orthorhombic CaGe<sub>2</sub>O<sub>5</sub>
functional: LAK
calculated widest gap in the density of states around E<sub>F</sub>: 4.011 eV
calculated ε(lowest unoccupied) − ε(highest occupied): 4.011 eV

Mn2IrAl [F-43m]
functional: MACE-MPA-0 (machine-learned potential)
arithmetic mean of the Voigt and Reuss shear moduli: 65.26 GPa
Young's modulus (Voigt–Reuss–Hill average): 171.1 GPa
C<sub>11</sub>: 187.7 GPa
C<sub>12</sub>: 132.1 GPa
C<sub>44</sub>: 114.1 GPa
VRH Poisson's ratio: 0.311

CsCl-type MnPd, Si-on-Pd substitution, 1 of 16 replaced
functional: BEEF-vdW
density of states within about 0.4 eV of the Fermi energy: 0.621 states/eV per atom
net spin magnetic moment per cell: 0.000 μB
maximum local spin moment: 3.952 μB

BrF<sub>6</sub>K [R-3m, no. 166], (11-20) surface, d<sub>slab</sub> = 7.7 Å
functional: optPBE-vdW
electron affinity (EA): 4.34 eV

ordered In<sub>0.25</sub>Ga<sub>0.75</sub>P<sub>0.25</sub>As<sub>0.75</sub> [Pmm2, no. 25], Pb-on-Ga substitution (next to 3 As and 1 P), 1 of 12 replaced
functional: SevenNet-0 (machine-learned potential)
substitution energy E<sub>sub</sub>: 1.23 eV

intermetallic NbAu<sub>2</sub> [P6/mmm, no. 191], (10-10) surface, d<sub>slab</sub> = 4.0 Å
functional: HSEsol+SOC
calculated energy gap: 0.00 eV

Ba<sub>2</sub>In<sub>2</sub>O<sub>5</sub> (barium indium oxide) [P4/mmm, no. 123]
functional: DFT-r2SCAN
lattice parameter a: 4.212 Å
lattice parameter c: 8.351 Å

intermetallic TaPt<sub>2</sub> [Pnma, no. 62], (001) surface, d<sub>slab</sub> = 17.0 Å
functional: DFT-r2SCAN
density of states within about 0.2 eV of the Fermi energy: 0.480 states/eV per atom